compound  case  theory  remark  stable defect charge state q from VBM to CBM of Si [e]
interstitial Si near the interface of HfO2/SiO2 on Si(001)  0.4 Å into the amorphous SiO2 from interface 2, the first interface of SiO2 with HfO2, bonded to 3 O + 1 Si at charge +2, bonded to 3 O + 1 Si at charge 0  HISS  one site in one model; shallow levels aren't counted; includes a wider rearrangement of the stack  2
O interstitial near the interfaces of a Hf0.5Zr0.5O2/SiO2/Si(001) gate stack  0.2 Å into the amorphous SiO2 from interface 3, the second interface of SiO2 with Hf0.5Zr0.5O2, bonded to 1 Hf + 2 Si at charge -2  r2SCAN meta-GGA  one site in one model; shallow levels aren't counted  -2
regular Si atom (as a self-trapping site) near the interface of SiO2 on Si(110)  at a depth of 4.4 Å in amorphous SiO2 from interface 1, 4-fold coordinated by O  HISS  one site in one model; shallow levels aren't counted  0.00
complex of hydrogen with silicon-site carbon close to where Si3N4 meets (001)-oriented Si  3.8 Å deep in Si, measured from interface 1  HSE06 hybrid DFT  one site in one model; shallow levels aren't counted  1
2 added F at a regular Si-Si bond near the Si4O5N2/Si(001) interface  at a depth of 0.1 Å in amorphous Si4O5N2 from interface 2  HSE06 hybrid DFT  one site in one model; shallow levels aren't counted  0.00